First-principles data

formula & symmetry & case & method & result \\
\hline
TiW2Al2 & P4/mbm & - & PBEsol+DMFT & largest long-lived d-shell local moment in the paramagnetic state 0.064 μB; maximum equal-time d-shell moment 1.575 μB; ratio of the quasiparticle effective mass to the band mass 1.062 \\
NiPt$_{6}$Ru & P4/mmm, no. 123 & - & PBEsol+DMFT & largest long-lived d-shell local moment in the paramagnetic state 0.444 μB; maximum equal-time d-shell moment 1.647 μB; ratio of the quasiparticle effective mass to the band mass 1.375 \\
Al$_{2}$Ni$_{3}$PdTi$_{2}$ & P3m1, no. 156 & uniaxially strained by +2% along [1$\bar{1}$00] & PBEsol+DMFT & largest long-lived d-shell local moment in the paramagnetic state 0.155 μB; maximum equal-time d-shell moment 1.624 μB; ratio of the quasiparticle effective mass to the band mass 1.192 \\
Br$_{3}$CsMn & Pm$\bar{3}$m, no. 221 & lattice parameters set to CsMnCl$_{3}$ values & PBEsol+DMFT & largest long-lived d-shell local moment in the paramagnetic state 4.798 μB; maximum equal-time d-shell moment 4.818 μB \\
AlB$_{4}$Mn$_{2}$W & Pmmm, no. 47 & - & PBEsol+DMFT & largest long-lived d-shell local moment in the paramagnetic state 1.068 μB; maximum equal-time d-shell moment 2.141 μB; ratio of the quasiparticle effective mass to the band mass 2.580 \\
P$_{2}$ScTi & P4/mmm, no. 123 & - & PBEsol+DMFT & largest long-lived d-shell local moment in the paramagnetic state 0.170 μB; maximum equal-time d-shell moment 1.586 μB; ratio of the quasiparticle effective mass to the band mass 1.159 \\
CoTa & Pnma, no. 62 & - & PBEsol+DMFT & largest long-lived d-shell local moment in the paramagnetic state 0.101 μB; maximum equal-time d-shell moment 1.439 μB; ratio of the quasiparticle effective mass to the band mass 1.151 \\
Mn$_{3}$Ni$_{7}$PdPt & Pmmm, no. 47 & - & PBEsol+DMFT & largest long-lived d-shell local moment in the paramagnetic state 3.581 μB; maximum equal-time d-shell moment 3.737 μB \\